{"compound": "dissociation of an isolated TeOF2 molecule into TeOF and F⁻ upon capture of a free electron", "method": "CCSD(T)//ωB97X-D3(BJ)", "remark": "not checked against measurements", "thermochemical threshold energy at 0 K [eV]": 0.87}
{"compound": "gas-phase ion-pair formation e⁻ + WOF4(NHMe2) → WOF3(NHMe2)⁺ + F⁻ + e⁻", "method": "PBE0-D3(BJ)//ωB97X-D3(BJ)", "remark": "not checked against measurements", "thermochemical threshold energy at 0 K [eV]": 8.76}